Calculated properties

| compound | symmetry | functional | largest site-resolved magnetic moment [μB] | saturation magnetic polarisation Js [T] | absolute spin polarisation at the Fermi level [%] |
|---|---|---|---|---|---|
| Mg₂Cr₅C₃ | P2₁/m | r2SCAN | 2.13 | 0.00 | 0.00 |
| ScTaCo6 | Fm-3m | r2SCAN | 1.22 | 0.67 | 93 |